Calculated properties

gas-phase DI process e⁻ + AlH3(PH3) → 2e⁻ + AlH3⁺ + PH3 by ωB97M-V//ωB97X-D3(BJ) (remark: not checked against measurements) -> thermodynamic energy threshold E_thr at 0 K 10.90 eV
first transition state in the aqueous oxidation of the Si-Sb bond of SiH2(OH)-SbH2 (a cluster model of antimony-doped silicon) by HO2⁻, 3 further explicit waters, etchant at 1 mol/L, multistep oxidation; at this point: Si-O forms by ωB97M-V/SMD//B3LYP-D4 -> Wiberg bond order between the central Si and the leaving Sb 0.97, central Si atomic charge (IAO) 0.86 e, IAO charge on the leaving Sb 0.17 e, Wiberg index of the developing Si···O bond 0.13
a rearranged form of amorphous HfO2 with F, after adsorbing 0.8 HF per nm², 1.20 nm² cell by r²SCAN+rVV10 (remark: from a provisional projection; one patch of a glass that a learned potential made) -> mean ICOHP of the intact O–Hf back bonds before modification, for surface O bonded to 1 H of the added atoms -7.41 eV, ICOHP_avg,after of retained O–Hf back bonds for surface O coordinated by 1 added H -4.28 eV
NiSi [Pnma], O interstitial (O_i) by DFT (PBEsol) (remark: not checked against measurements) -> formation energy above that of the most favorable O site, at the Ni-rich extreme where the formation energy of a native defect falls to zero 0.32 eV, formation energy above that of the most favorable O site, at the Si-rich extreme where the formation energy of a native defect falls to zero 2.19 eV, ΔE_f relative to the most stable O site (midpoint chemical potentials) 1.16 eV
zinc-blende GeSi [F-43m], Si-site Ru (Ru_Si) by hybrid DFT (HSE06) (remark: less sure for a partly filled d or f shell; a charge may not be stable) -> trap level E_t − E_v (0/1-) 1.00 eV, trap depth E_c − E_t (0/1-) 0.10 eV
self-trapped-hole peroxide center with net charge +2 in amorphous Ga-Zn mixed oxide ([Ga]:[Zn] = 1:2), localized within a few Å of a VBM O site, initial d(O–Zn) = 1.86, 1.87, 1.87 Å, E_F = E_CBM, vs. the pristine film by HSE06 (relaxed in HSE06) (remark: a learned potential made the glass; not checked against measurements, and a related check on crystals missed; one site in one model; the holes would rather be in the valence band) -> E_form, charge state +2 4.92 eV
Mo(110), with half a layer of O in threefold hollows (2×1), C atom (in C6H6, which has no bond to the surface; bonded to H and 2 C; one of 6 alike) of reacted (benzene)(1,3-cyclohexadiene)ruthenium (split into C6H8Ru (on Mo and O) and C6H6 (with no bond to the surface)), coverage 0.89 per nm² by r²SCAN ΔSCF on r²SCAN+rVV10 geometries (remark: not checked against measurements; other products may be lower) -> initial-state part of the C 1s shift (relative to C bonded to H, 2 C and Ru in gaseous Ru(C6H6)(chd), 1.41, 1.42 and 2.21 Å from its heavy neighbours, after adding the adsorbate-free surface's work function) 0.52 eV
TlAu5K3 [Imma], structure optimized with r2SCAN, axes chosen so that b > c > a by hybrid DFT (HSE06) -> average Fermi velocity 5.86 ×10⁵ m/s
SiH3F* → SiH3* + F* on Rh(111) by optB88-vdW//rev-vdW-DF2 (remark: the same calculation in rev-vdW-DF2 missed its lab check; it probably has a faster way to split; only an estimate, as no saddle converged; a reactant or product has no intact minimum) -> transition-state energy referenced to the vapor-phase reactant -0.24 eV
penetration of atomic nitrogen into the silicon-terminated (111) surface of NiSi2, N areal density 2.0 nm⁻², from the energetically preferred site in the top 2.58 Å to that 2.58–5.16 Å below the surface by RPBE on rescaled rev-vdW-DF2 geometries (remark: not checked against measurements; a whole plane shifted sideways, so it may depend on the slab's size) -> ZPE-uncorrected overall barrier 0.66 eV
the aqueous equilibrium [InF5(H2O)]²⁻ + F⁻ ⇌ [InF6]³⁻ + H2O by LC-ωPBE-D3(BJ)/SMD//B3LYP-D4 with no outer waters (remark: the same calculation in ωB97M-V/SMD missed its lab check; the method's mean absolute error on like measurements is 8.8 log units) -> log10 of the stability constant at 25 °C 7.2
Si dangling bond (backed by three O) with added OH near the interface of nitrided SiO2 on Si(001), distance from interface 1 into the amorphous SiO2: 5.9 Å by HISS (remark: one site in one model; shallow levels aren't counted; a lower structure may be missing) -> stable defect charge state q from VBM to CBM of Si 0.00 e
Cl-atom loss on electron ionization of gaseous GaCl2(NSi2H6) (products: GaCl(NSi2H6)⁺ + Cl + 2 e⁻) by r²SCAN-D4//ωB97X-D3(BJ) (remark: not checked against measurements) -> thermodynamic energy threshold E_thr at 0 K 11.63 eV
diamond cubic Si, Rh at a substitutional site (Rh_Si), defect charge +1, concentration 1e20 cm⁻³, carrier-phonon scattering not included by HSE06 (partly with r²SCAN force constants) + T-matrix and Boltzmann transport (remark: the same calculation in r2SCAN missed its lab check on dopants that give free carriers; from a small supercell, whose images affect the defect strongly) -> lattice thermal conductivity at 300 K with defect scattering from the mass difference only 87.6 W/(m K), LTC at 300 K with the defect modelled solely by changes in interatomic force constants 125 W/(m K)
Si3Ge (P-4m2) doped with boron to 7.5×10²⁰ cm⁻³ (2.08% of the silicon sites), ordered alloy, periodic array of neutral dopants, site beside 4 Si, at the undoped r2SCAN lattice, site symmetry -42m, no spin-orbit coupling by HSE06 on r²SCAN geometries (remark: not checked against measurements; another form is close in energy, and other methods may prefer it) -> energy of the conduction valley at 0.33 of the way from Γ to Z relative to the band edge (undoped host) 0.179 eV, change on doping in the energy of the conduction valley at 0.33 of the way from Γ to Z relative to the band edge 0.035 eV
pseudomorphic Co/Ir(111) by rev-vdW-DF2 (remark: the same calculation in r2SCAN+rVV10 missed its lab check on wetting) -> per-atom energy of deposited monolayer 1 relative to the unstrained bulk metal (negative if the film wets the substrate) 0.18 eV, formation energy per atom of monolayer 2 relative to the unstrained bulk metal 0.03 eV, formation energy per atom of monolayer 3 relative to the unstrained bulk metal 0.28 eV, change in surface energy on adding the first monolayer, relative to the bulk metal 0.44 J/m², energy released per atom on forming the first monolayer from free gas-phase atoms (positive if exothermic) 4.99 eV, subsurface burial energy of the first monolayer, per atom (negative if burial is favored) -0.21 eV